According to transition-state theory on optB88-vdW//r2SCAN+rVV10, tricarbonyl(trimethylenemethane)ruthenium adsorbed on a full inhibitor layer of butanal (bound by butanal → C4H7O* + ½ H2; 5.4 per nm²) on Pt (111), bare (1.67 nm² cell, gas at 10 Pa) (remark: not checked against measurements; the reference layer relaxed to a lower form; with estimated vibrations) has a log10 θ_eq of the intact molecule at 250 °C, neglecting reactions of -9.4.

According to transition-state theory on r2SCAN+rVV10, tricarbonyl(trimethylenemethane)ruthenium adsorbed on a full inhibitor layer of acetylacetone (enol) (bound by Hacac → C5H7O2* + ½ H2; 3.3 per nm²), less one molecule per cell, on bare Mo(110) (1.54 nm² cell) (remark: not checked against measurements; it binds more strongly between the inhibitors; rates may be too high at low temperature; with estimated vibrations) has a log10 k_des (k_des in s⁻¹) for desorption of the intact molecule at 150 °C of 10.7 and a log10 k_des (k_des in s⁻¹) for desorption of the intact molecule at 250 °C of 12.5.

At the rev-vdW-DF2//r2SCAN+rVV10 level, the reaction C8H17S* → C8H16 + SH* at a full inhibitor layer of 1-octanethiol (bound by OctSH → C8H17S* + ½ H2; 6.1 per nm²) on bare W(110) (1.48 nm² cell) (remark: r2SCAN+rVV10 missed its lab check on layers' densities and losses; a higher saddle may lie on the way; the saddle may be that of another motion) shows an activation barrier of 2.08 eV.

According to transition-state theory on optB88-vdW//r2SCAN+rVV10, the reaction Ru(C5H5)* + H2 → RuH* + CpH on AlN(0001), with NH2 on three in four of the top Al atoms and NH3 on the rest, carrying the product of N-H* + RuCp2 → N-Ru(C5H5)* + CpH (1.00 nm² cell, gas at 10 Pa) (remark: not checked against measurements; a structure isn't fully relaxed; an approximate top, which may be no true saddle; the polar slab has an unscreened field; the product can fall back, so it assumes a further step that takes 1 s; the reference surface relaxed to a lower form; the saddle covers only part of the step) has a log10(net TOF / s⁻¹) at 150 °C, without competing reactions of -24.0, a log10(net TOF / s⁻¹) at 250 °C, without competing reactions of -21.5, a log10(net TOF / s⁻¹) at 350 °C, without competing reactions of -19.4 and a log10(net TOF / s⁻¹) at 450 °C, without competing reactions of -15.9.